Computed values

rhombohedral RbPuSeS in #160 by r2SCAN+rVV10 => magnitude of ms(Pu) with SOC 4.59 μ_B, net spin magnetic moment including spin–orbit interaction 4.85 μB per formula unit
Nb3TeI6Br in P3m1 by r2SCAN+rVV10 => EFG tensor eigenvalue Vzz for Nb -7.37 ×10²¹ V/m², EFG asymmetry parameter η at the Nb site 0.00, Nb quadrupolar coupling magnitude 57.0 MHz, maximum niobium nuclear quadrupole resonance (NQR) frequency 9.50 MHz, EFG tensor eigenvalue Vzz for Te -4.09 ×10²¹ V/m², EFG asymmetry parameter η at the Te site 0.00
tetragonal LaVNiP2 in #119 by DFT-r2SCAN => occupation n_5d per La atom 2.1, occupation n_4f per La atom 0.2, EF-referenced center of mass of the occupied La 4f partial DOS -1.92 eV, occupation n_3d per V atom 4.0, EF-referenced center of mass of the occupied V 3d partial DOS -2.15 eV, occupation n_3d per Ni atom 8.9
SrY2Si3O10 in P-1 by DFT-r2SCAN => electron effective mass for density of states calculations 0.51 m_e, effective density of states for electrons at T = 300 K 9e+18 cm⁻³, energy separation to the next conduction band 0.44 eV, mh 7.6 m_e, hole DOS effective mass 9.5 m_e, effective density of states in the valence band at 300 K 7.4e+20 cm⁻³